DFT results

* GaB₅N₄P₂ (space group Amm2): PBE+D3(BJ) (remark: doubtful: the gap is so narrow that the bands may be inverted) directional harmonic mean hole mass ⟨1/mh*⟩⁻¹ 0.513 mₑ
* Cd2Zn3S3Te2 (space group R3m), -0.5% biaxial strain in the (11-20) plane: DFT (PBEsol) cell parameter along the c axis 50.83 Å, theoretical density 5.203 g/cc, average nearest-neighbour interatomic distance 2.430 Å, shortest Cd–neighbor distance in the first coordination shell 2.489 Å, d_max from Cd to its first coordination shell 2.784 Å, perpendicular strain ε⊥ along the (112̄0) normal 0.538 %